First-principles data

Sr2Zn2AsP2 [No. 12]; r²SCAN; m_h* (∥ b): 0.20 mₑ; hole effective mass perpendicular to the ab plane: 0.63 mₑ; a-axis hole effective mass: 8.6 mₑ
ScRuPdIn [No. 216]; r²SCAN; Sc 3d orbital occupancy per atom: 1.7; occupied Sc 3d band center relative to the Fermi level: -2.49 eV; Ru 4d orbital occupancy per atom: 7.6; occupied Ru 4d band center relative to the Fermi level: -1.87 eV; Pd 4d orbital occupancy per atom: 9.2; occupied Pd 4d band center relative to the Fermi level: -3.82 eV
Ru4Al13 [C2/m]; r²SCAN; plasma frequency: 3.20 eV; RMS Fermi velocity: 4.71 ×10⁵ m/s; interconnect figure of merit ρλ: 24.4 ×10⁻¹⁶ Ω m²; minimum plasma energy ħω_p: 1.86 eV; plasma frequency along the direction where it is highest: 4.73 eV; ρλ along the most favorable axis: 12.3 ×10⁻¹⁶ Ω m²
Sn6PSe3S2 [No. 12]; r2SCAN+rVV10; phosphorus electric field gradient (V_zz): -0.94 ×10²¹ V/m²; asymmetry parameter η of the P EFG tensor: 0.74; sulfur electric field gradient (V_zz): -1.18 ×10²¹ V/m²; asymmetry parameter η of the S EFG tensor: 0.24; magnitude of the S quadrupole coupling constant: 1.98 MHz; highest nuclear quadrupole resonance frequency of sulfur: 0.999 MHz
Sr2RhAuC [P4/mmm]; r²SCAN; avg. Bader charge (Sr): 1.42 e; avg. Bader charge (Rh): -0.49 e; avg. Bader charge (Au): -1.12 e; avg. Bader charge (C): -1.23 e
SrLaAgS3 [No. 62]; r2SCAN+rVV10; avg. Bader charge (Ag): 0.21 e; avg. Bader charge (Sr): 1.56 e; avg. Bader charge (La): 1.89 e; avg. Bader charge (S): -1.22 e
Na3TiIr3S8 [R-3m]; r²SCAN; Ti 3d orbital occupancy per atom: 2.5; mean energy of the filled titanium 3d states measured from the valence band edge: -3.51 eV; Ir 5d orbital occupancy per atom: 7.6; mean energy of the filled iridium 5d states measured from the valence band edge: -2.87 eV; S 3p orbital occupancy per atom: 4.7; mean energy of the filled sulfur 3p states measured from the valence band edge: -3.83 eV
ThSe2Br2 [No. 12]; r2SCAN+rVV10; m_h* along [101]: 0.81 mₑ; m_h* along [10−1]: 4.8 mₑ
Tl5Nb2S4Br9 [No. 71]; r2SCAN+rVV10; mean Tl Bader volume: 31.3 Å^3; mean Nb Bader volume: 12.3 Å^3; mean S Bader volume: 23.3 Å^3; mean Br Bader volume: 33.2 Å^3
Rb2Tl2PoO6 [No. 12]; r²SCAN; d_NN(Po–O): 2.27 Å; d_NN(Tl–O): 2.29 Å; d_NN(Rb–O): 2.90 Å
Tl2CeSnTe4 [No. 10]; r2SCAN+rVV10; 5s-projected local density of states at the Fermi level per eV per tellurium atom: 0.005; 5p-projected local density of states at the Fermi level per eV per tellurium atom: 0.37
Ti2NbPt [Ama2]; r²SCAN; largest on-site spin moment (sphere-integrated): 0.37 Bohr magnetons
CaLa3Ag2 [No. 26]; r²SCAN; d_NN(La–Ag): 3.08 Å; d_NN(Ca–Ag): 3.14 Å
Y4GePS2 [P2/m]; r²SCAN; 4d-projected local density of states at the Fermi level per eV per yttrium atom: 0.33; 4s-projected local density of states at the Fermi level per eV per germanium atom: 0.001; 4p-projected local density of states at the Fermi level per eV per germanium atom: 0.11; 3p-projected local density of states at the Fermi level per eV per phosphorus atom: 0.057; 3p-projected local density of states at the Fermi level per eV per sulfur atom: 0.047
RbRhF5 [Imma]; HSE; calculated direct gap E_g^dir: 2.70 eV
HfCrIr2 [No. 123]; r²SCAN; magnitude of the Cr quadrupole coupling constant: 5.76 MHz; highest nuclear quadrupole resonance frequency of chromium: 2.88 MHz